Crystal & Symmetry & Functional & K_0 [GPa] \\
\hline
CaLiGa3 & #119 & HSE06 hybrid DFT & 50 \\
LiPd2 & #227 & SevenNet-0 (machine-learned potential) & 117 \\